DFT results

At the r2SCAN ΔSCF level, an O atom (neighbours In at 2.07 Å (which has 5 O), In at 2.12 Å (6 O), In at 2.14 Å (6 O)) in amorphous InGaZnO_x (In/Ga/Zn molar ratio 4/2/3) (pristine, quenched model 3) (remark: not checked against measurements; a learned potential made the glass) shows a core-level O 1s binding-energy shift (relative to its element's mean in the defect-free film) of -0.73 eV.
At the PBEsol ΔSCF on r2SCAN geometries level, the point defect Hᵢ in m-HfO₂ (charge -1, atom: O with 4 Hf at 2.09 to 2.30 Å, 2.2 Å from the defect) (remark: such values missed their lab check) shows a core-level O 1s binding-energy shift (relative to the same site in the perfect crystal) of -0.52 eV and a core-level O 1s binding-energy shift (relative to the mean over O's sites in the perfect crystal) of -0.28 eV.
According to HSE06 ΔSCF on r2SCAN geometries, O on N's site next to O on N's site in wurtzite AlN [P63mc] (charge 0, atom: O with 3 Al at 1.82 to 1.86 Å, part of the defect) (remark: such values missed their lab check) has a core-level O 1s binding-energy shift (relative to O on N's site at charge +1) of -1.56 eV.
At the HSE06 ΔSCF on r2SCAN geometries level, an O atom (neighbours Ga at 1.83 Å (which has 4 O), Ga at 1.94 Å (5 O), Ga at 2.00 Å (5 O)) in amorphous Ga-Zn oxide (Ga:Zn = 1:1) (defect-free, quenched sample 1) (remark: not checked against measurements; a learned potential made the glass) shows a core-level O 1s binding-energy shift (relative to its element's mean in the defect-free film) of -0.02 eV.
According to r2SCAN ΔSCF, an O atom (bonded to 3 Hf at 2.04 to 2.19 Å and 1 Ti at 2.08 Å; 2.1 Å into the amorphous HfO2 from the electrode's outer plane) in a stack of metal-insulator-metal stack (amorphous HfO₂, Ti₃AlC(001) electrodes) (remark: atoms' shifts narrowly missed their lab check; one small model of the interface; the stack's own moments are left out; the shift's zero is unsure by a few tenths of an eV) has a core-level O 1s binding-energy shift (relative to the mean line 3 to 5.5 Å from the metal in the amorphous HfO2) of 0.10 eV.
According to LAK ΔSCF on r2SCAN geometries, an O atom (neighbours Ga at 2.03 Å (which has 5 O), In at 2.08 Å (5 O), In at 2.11 Å (6 O), Ga at 2.12 Å (6 O)) in a-In-Ga-O (cation ratio In:Ga = 1:2) (pristine, quenched model 2) (remark: not checked against measurements; a learned potential made the glass) has a core-level O 1s binding-energy shift (relative to its element's mean in the defect-free film) of -0.64 eV.
According to LAK ΔSCF on r2SCAN geometries, an O atom (neighbours Zn at 2.00 Å (which has 4 O), In at 2.17 Å (5 O), In at 2.27 Å (5 O), In at 2.28 Å (5 O); 2.82 Å from the defect) at an O vacancy (charge +2; the missing O was bonded to 1 In, 1 Ga and 2 Zn; nearest metals Zn at 1.8 Å, In at 2.3 Å, Zn at 2.5 Å, Zn at 3.0 Å and Ga at 3.1 Å) in amorphous In-Ga-Zn oxide (In:Ga:Zn = 1:1:2) (remark: not checked against measurements; a learned potential made the glass; includes a lasting rearrangement of the glass; without the cell's charged background, about 0.2 eV higher per unit of positive charge) has a core-level O 1s binding-energy shift (relative to its element's mean in the defect-free film) of -0.39 eV.
According to r2SCAN ΔSCF, P on Ge's site next to interstitial O in zinc-blende SiGe [F-43m] (an ordered alloy, charge -1, atom: O with 2 Si at 1.72 to 1.73 Å, part of the defect) (remark: such values missed their lab check; one k-point can split like atoms by about 0.3 eV) has a core-level O 1s binding-energy shift (relative to interstitial O at charge 0) of -0.86 eV, an initial-state part of the O 1s shift (relative to interstitial O at charge 0) of -0.57 eV and a final-state (screening) part of the O 1s shift (relative to interstitial O at charge 0) of -0.29 eV.
At the HSE06 ΔSCF on r2SCAN geometries level, an O atom (neighbours In at 2.16 Å (which has 5 O), In at 2.17 Å (6 O), In at 2.28 Å (4 O), In at 2.59 Å (5 O); 3.4 Å from the defect) at an O vacancy (charge 0; the missing O was bonded to 2 In and 2 Ga; nearest metals In at 2.1 Å, In at 2.1 Å, Ga at 2.1 Å, Ga at 2.4 Å and In at 3.5 Å) in amorphous InGaZnO_x (In/Ga/Zn molar ratio 3/2/1) (remark: not checked against measurements; a learned potential made the glass) shows a core-level O 1s binding-energy shift (relative to its element's mean in the defect-free film) of -1.30 eV.
At the RPBE ΔSCF on r2SCAN+rVV10 geometries level, an O atom (bonded to C, and to Ru of the surface; one of 2 alike) of intact adsorbed CoCp(CO)2 on pristine RuAl (110) facet (adsorption density 1.00 nm⁻²) (remark: not checked against measurements) shows a core-level O 1s binding-energy shift (relative to O bonded to C in gaseous CoCp(CO)2, after adding the adsorbate-free surface's work function) of -3.42 eV.
At the r2SCAN ΔSCF level, an O atom (neighbours Ga at 1.91 Å (which has 4 O), Ga at 1.95 Å (6 O), In at 2.15 Å (4 O); 2.25 Å from the defect) at an O vacancy holding one H (charge +1; as H on metal; the missing O was bonded to 2 In and 1 Ga; nearest metals Ga at 1.9 Å, In at 2.0 Å, In at 2.1 Å, Ga at 3.4 Å and In at 3.6 Å) in a-In-Ga-O (cation ratio In:Ga = 2:1) (remark: not checked against measurements; a learned potential made the glass; without the cell's charged background, about 0.2 eV higher per unit of positive charge) shows a core-level O 1s binding-energy shift (relative to its element's mean in the defect-free film) of 0.04 eV.
According to HSE06 ΔSCF, an O atom (bonded to 1 Ga at 1.92 Å, 1 Zn at 1.97 Å and 1 In at 2.07 Å; 6.4 Å into the amorphous InGaZnO4 from the interface) in a stack of a-HfO₂/a-InGaZnO₄ stack (remark: atoms' shifts narrowly missed their lab check; one small model of the interface) has a core-level O 1s binding-energy shift (relative to the mean line inside the amorphous InGaZnO4) of -0.46 eV.